DFT results

When the (010) surface of AgZnGaTe3 (C2221) is calculated with r2SCAN+rVV10, the surface energy is 0.5 J/m2.